{"formula": "monoclinic Zr₂TiPdSi₄", "sg": "#6", "xc": "PBEsol", "N(E) within ~0.4 eV of EF [states/eV per atom]": 0.580}
{"formula": "orthorhombic AgCuAl", "sg": "#44", "case": "neutral Cu vacancy (V_Cu), periodic cell with 27 atoms", "xc": "r²SCAN", "N(E) within ~0.4 eV of EF [states/eV per atom]": 0.231}
{"formula": "cubic Cr₆CdGe", "sg": "#200", "case": "neutral Ge vacancy (V_Ge), periodic cell with 32 atoms", "xc": "PBE", "N(E) within ~0.4 eV of EF [states/eV per atom]": 0.767}
{"formula": "tetragonal Pt₅CdAs", "sg": "#123", "case": "substitutional Si impurity at the As site (Si_As), site fraction 1/4", "xc": "PBE", "remark": "doubtful", "N(E) within ~0.4 eV of EF [states/eV per atom]": 0.477}
{"formula": "trigonal Hf₂SSe₂Te", "sg": "#156", "xc": "vdW-DF2", "remark": "doubtful", "N(E) within ~0.4 eV of EF [states/eV per atom]": 0.143}
{"formula": "trigonal Zr₂CN", "sg": "#164", "case": "substitutional P impurity at the C site (P_C) (site 2 of 2), site fraction 1/9", "xc": "PBE", "N(E) within ~0.4 eV of EF [states/eV per atom]": 0.266}
{"formula": "tetragonal FeCu₄Al₅", "sg": "#123", "case": "substitutional Co impurity at the Fe site (Co_Fe), site fraction 1/4", "xc": "PBEsol", "N(E) within ~0.4 eV of EF [states/eV per atom]": 0.311}
{"formula": "TiNbAlC", "sg": "P-3m1", "case": "neutral C interstitial, 32-atom cell", "xc": "PBE", "N(E) within ~0.4 eV of EF [states/eV per atom]": 0.394}